{"formula": "Cd5OS4", "sg": "I-4m2", "case": "Li on Cd's site, site 4e at 0 0 0.22", "xc": "r2SCAN with HSE06 band edges", "remark": "further charges may be stable", "acceptor level (-1/0) above Ev [eV]": 0.69, "acceptor level (-1/0) below Ec [eV]": 1.05}
{"formula": "B1 YN", "case": "N vacancy", "xc": "DD-RSH-CAM", "triple donor level (+2/+3) above Ev [eV]": 0.20, "triple donor level (+2/+3) below Ec [eV]": 0.89}
{"formula": "monoclinic MgWO4", "case": "Mg-site Li", "xc": "HSE06", "remark": "further charges may be stable", "donor level (0/+1) above Ev [eV]": 0.26, "donor level (0/+1) below Ec [eV]": 4.59, "acceptor level (-1/0) above Ev [eV]": 0.78, "acceptor level (-1/0) below Ec [eV]": 4.07}
{"formula": "monoclinic HfO2", "sg": "P21/c", "case": "pair made of a Li interstitial and Hf-site Sc", "xc": "HSE06", "donor level (0/+1) above Ev [eV]": 0.32, "donor level (0/+1) below Ec [eV]": 5.37}
{"formula": "monoclinic ZrO2", "sg": "P21/c", "case": "pair made of a Zr vacancy and an O vacancy", "xc": "HSE06", "remark": "the host may rearrange around v_O–v_Zr(0)", "transition level (-2/0) above Ev [eV]": 1.65, "transition level (-2/0) below Ec [eV]": 3.56}
{"formula": "Ga2Si2O7", "sg": "P21/c", "case": "Si-site P", "xc": "r2SCAN with HSE06 band edges", "donor level (0/+1) above Ev [eV]": 5.11, "donor level (0/+1) below Ec [eV]": 0.72}
{"formula": "beta-Ga2O3", "sg": "C2/m", "case": "pair made of an O interstitial and Ga-site Ge", "xc": "r²SCAN", "double donor level (+1/+2) above Ev [eV]": 0.12, "transition level (-1/+1) above Ev [eV]": 1.75}
{"formula": "Cd4BeS5", "sg": "I-4", "case": "Cd vacancy", "xc": "r2SCAN with HSE06 band edges", "remark": "further charges may be stable", "transition level (+2/+4) above Ev [eV]": 0.05, "transition level (+2/+4) below Ec [eV]": 2.55, "transition level (0/+2) above Ev [eV]": 0.74, "transition level (0/+2) below Ec [eV]": 1.86, "double acceptor level (-2/-1) above Ev [eV]": 1.26, "double acceptor level (-2/-1) below Ec [eV]": 1.33}
{"formula": "Mg2HgTe3", "sg": "Cc", "case": "Hg vacancy", "xc": "HSE06", "remark": "further charges may be stable", "transition level (0/+2) above Ev [eV]": 0.53, "transition level (0/+2) below Ec [eV]": 1.54, "transition level (-2/0) above Ev [eV]": 0.76, "transition level (-2/0) below Ec [eV]": 1.31}
{"formula": "CuSbS3", "sg": "R-3", "case": "Cu-site Mg", "xc": "r2SCAN+rVV10 with HSE06 band edges", "donor level (0/+1) above Ev [eV]": 0.86, "donor level (0/+1) below Ec [eV]": 0.01}
{"formula": "h-YInO3", "case": "Y vacancy, site 4b at 1/3 2/3 0.04", "xc": "HSE06", "remark": "further charges may be stable", "transition level (+1/+3) above Ev [eV]": 0.79, "transition level (+1/+3) below Ec [eV]": 2.80, "donor level (0/+1) above Ev [eV]": 1.33, "donor level (0/+1) below Ec [eV]": 2.26, "transition level (-2/0) above Ev [eV]": 1.47, "transition level (-2/0) below Ec [eV]": 2.12}
{"formula": "Ca4(CN2)N2", "sg": "Pnma", "case": "Ca-site Li, site 4c at 0.11 0.25 0.17", "xc": "DD-RSH-CAM", "triple donor level (+2/+3) above Ev [eV]": 1.20, "triple donor level (+2/+3) below Ec [eV]": 2.22, "acceptor level (-1/0) above Ev [eV]": 1.27, "acceptor level (-1/0) below Ec [eV]": 2.15}